* CaMgIn in P31m, neutral In vacancy (next to 3 Ca and 6 Mg), 27-atom cell, from the pure elements: HSE06 hybrid DFT (remark: doubtful: it includes the strain energy of another functional's geometry) E_form 1.3 eV
* Ta6GaSb in Pm-3, neutral Sb-on-Ta antisite, 32-atom cell, from the pure elements: r2SCAN meta-GGA E_form 0.9 eV
* ordered Ba0.5Sr0.5Ga2O4 in No. 162, neutral native barium interstitial (Ba_i), 42-atom cell, from the pure elements: PBEsol+D3 (remark: doubtful: it includes the strain energy of another functional's geometry) E_form 1.2 eV
* YCu4Ga8 in C2/m, neutral Ga vacancy (site 3 of 4), 26-atom cell, from the pure elements: HSE06 hybrid DFT (remark: doubtful: it includes the strain energy of another functional's geometry) E_form 0.0 eV
* Sc3RuPt2 in No. 123, neutral platinum vacancy (VPt), 24-atom cell, from the pure elements: DFT (PBEsol) (remark: doubtful) E_form 2.7 eV
* La8As3P3N in No. 166, neutral lanthanum vacancy (VLa) (5-fold site), 30-atom cell, from the pure elements: DFT-LDA (remark: doubtful: it includes the strain energy of another functional's geometry) E_form 3.6 eV
* Zr3Ge3N8 in No. 44, neutral germanium vacancy (VGe) (5-fold site), 28-atom cell, from the pure elements: rMS-RPBEl (remark: doubtful: it includes the strain energy of another functional's geometry) E_form 2.6 eV
* CdHgZn4S6 in No. 156, neutral hydrogen interstitial (H_i), 36-atom cell, from the pure elements: r2SCAN meta-GGA E_form 2.3 eV
* Zn6S3Se2Te in No. 156, neutral sulfur vacancy (VS) (site 2 of 3), 36-atom cell, from the pure elements: PBEsol+D3(BJ) (remark: doubtful: it includes the strain energy of another functional's geometry) E_form 4.3 eV
* Mg2TiO4 in No. 55, neutral magnesium-on-titanium antisite (MgTi), 28-atom cell, from the pure elements: DFT (PBEsol) E_form 6.6 eV
* SrMnAsO6 in No. 149, neutral native oxygen interstitial (O_i), 27-atom cell, from the pure elements: DFT (PBEsol) (remark: doubtful: the cell isn't fully relaxed) E_form 1.1 eV
* MgZn4S3Te2 in Cm, neutral Te vacancy (next to 3 Mg and 1 Zn), 30-atom cell, from the pure elements: r²SCAN+D3(BJ)-ATM E_form 2.2 eV
* Sc3Ir2Zn in No. 123, neutral iridium-on-zinc antisite (IrZn), 24-atom cell, from the pure elements: r2SCAN meta-GGA E_form -1.2 eV
* MgAgCu2 in I-4m2, neutral Ag vacancy, 32-atom cell, from the pure elements: DFT (PBEsol) E_form 1.0 eV
* Y4AsTe3 in No. 65, neutral tellurium vacancy (VTe) (site 2 of 2), 32-atom cell, from the pure elements: PET-OMat-S (machine-learned potential) E_form 3.4 eV
* PtPd5Ag4 in No. 123, neutral platinum vacancy (VPt), 40-atom cell, from the pure elements: MACE-MPA-0 (machine-learned potential) E_form 1.1 eV
* BaAlSiF in P4/nmm, neutral Si vacancy, 32-atom cell, from the pure elements: vdW-DF2 (remark: doubtful) E_form 1.2 eV
* ordered Rb1.5Na0.5RuO4 in No. 164, neutral oxygen vacancy (VO) (2-fold site), 42-atom cell, from the pure elements: HSE06 hybrid DFT (remark: doubtful: it includes the strain energy of another functional's geometry) E_form 1.7 eV
* VSn3S8 in No. 166, neutral tin-on-sulfur antisite (Sn_S) (next to 2 Sn and 1 V), 24-atom cell, from the pure elements: DFT (PBEsol) E_form 0.1 eV
* Sc2Ru3In in No. 65, neutral indium-on-scandium antisite (InSc), 24-atom cell, from the pure elements: PET-OMat-S (machine-learned potential) E_form 1.2 eV
* RuCuAl4 in No. 123, neutral aluminum-on-copper antisite (AlCu), under +0.75% of biaxial strain in the (001) plane, 24-atom cell, from the pure elements: DFT (PBEsol) (remark: doubtful) E_form 0.8 eV
* EuPtSi in No. 198, neutral platinum-on-europium antisite (PtEu), 24-atom cell, from the pure elements: r2SCAN meta-GGA E_form 2.7 eV
* TaWS2Se2 in No. 160, neutral sulfur vacancy (VS) (next to 3 W), 24-atom cell, from the pure elements: r2SCAN meta-GGA (remark: doubtful: it includes the strain energy of another functional's geometry) E_form 3.7 eV
* Ni3InSnS2 in No. 166, neutral indium vacancy (VIn), 28-atom cell, from the pure elements: HSE06 hybrid DFT (remark: doubtful: it includes the strain energy of another functional's geometry) E_form 1.6 eV
* TaNi14Ga in No. 123, neutral nickel vacancy (VNi) (site 1 of 5), 32-atom cell, from the pure elements: DFT (PBEsol) E_form 1.6 eV
* ordered Mg0.2Cd0.4Zn0.4Se in No. 160, neutral cadmium vacancy (VCd) (site 1 of 2), 40-atom cell, from the pure elements: r²SCAN+D3(BJ) E_form 3.6 eV
* RhCu5 in No. 155, neutral rhodium vacancy (VRh), 24-atom cell, Cu-rich: SevenNet-0 (machine-learned potential) E_form 1.0 eV
* RbAuZnS2 in No. 67, neutral zinc-on-gold antisite (ZnAu), 30-atom cell, from the pure elements: DFT (PBEsol) E_form 1.0 eV
* Ta2Nb4Si5 in No. 15, neutral niobium-on-tantalum antisite (NbTa), 44-atom cell, from the pure elements: MACE-MPA-0 (machine-learned potential) E_form -0.2 eV
* SrCu3O4 in No. 223, neutral fluorine interstitial (F_i), 32-atom cell, from the pure elements: vdW-DF-cx (remark: doubtful: it includes the strain energy of another functional's geometry) E_form -0.5 eV
* Pu4SeS3 in Pm-3m, neutral Se vacancy, 32-atom cell, from the pure elements: MACE-MPA-0 (machine-learned potential) E_form 4.2 eV
* YCu4Zn2 in I4/mmm, neutral Cu vacancy, 28-atom cell, from the pure elements: DFT (PBEsol) E_form 0.9 eV